DFT results

[GGA-PBEsol] SnSi3C2Ge2 in Pmm2, +3% biaxial strain in the (001) plane: atomic volume = 17 Å^3/atom
[revPBE] SrHfP2 in R-3m, under 0.5 GPa: atomic volume = 23 Å^3/atom
[DFT-LDA] SnSi2Ge3 in P3m1: ΔE_f = 0.1 eV atom⁻¹
[PBE+U] Fe3Al2O6 in Pnnm: net magnetization = 0.0 Bohr magnetons per atom
[PBE+D3] NaH4GaO4 in P2/m (remark: doubtful): hole effective mass (harmonic mean over directions) = 1.515 mₑ
[PBE+D3(BJ)] Sn2ZrS6 in P-3m1, with the lattice vectors of Sn2PtS6: average nearest-neighbor distance = 2.558 Å, average distance from the Zr site to its 6 nearest neighbors = 2.549 Å
[MACE-MPA-0 (machine-learned potential)] CrTi6C4Al in P-6m2, biaxial ε_∥ = +1%, (0001) plane: strain-induced change in total energy = 3.051 meV/atom, average of the two in-plane principal stresses (tension taken as positive) = 3.840 GPa
[MACE-MPA-0 (machine-learned potential)] ordered Sn0.25Ge0.625Si0.125 in R3m, biaxial ε_∥ = -2%, (0001) plane: atomic volume = 25 Å^3/atom
[DFT-LDA] zinc silicate in I-42m: calculated bandgap = 2.7 eV; vs measured: Zn2SiO4 (willemite, R-3): band gap = 5.4 eV
[GGA-PBE] Au7Cu3 in C2: ΔE_f = 0.0 eV atom⁻¹
[HSE03] ordered BaHf0.5Ti0.5O3 in Pmm2, under 3 GPa: calculated bandgap = 3.7 eV; vs measured: BaHf0.5Ti0.5O3 (alloy, amorphous): optical gap = 4.6 eV (film, direct allowed transition fit, spectroscopic ellipsometry)
[HSE06@PBE] Sb2SeTe2, nanosheet, +1% equibiaxial in-plane strain: calculated bandgap = 1.1 eV
[revTPSS] molybdenum phosphide in P63/mmc, input structure in space group P63/mmc (remark: doubtful: it includes the strain energy of another functional's geometry): E − E(WC-type) = 20.88 meV/atom
[GFN1-xTB (tight binding)] ordered InP0.75As0.25 in Cm, biaxial ε_∥ = +1.5%, (001) plane: atomic volume = 27 Å^3/atom
[GGA-PBEsol] YAl4GaN6 in P3m1: atomic volume = 12 Å^3/atom
[PBE+D3(BJ)] HfPtS4 in P2/m: CBM effective mass = 0.43 mₑ